Calculations on the Nb-Co-Ni-Cu compound NbCoNiCu (Pmmm) with DFT-HSE06 yield a theoretical energy band gap of 0.00 eV.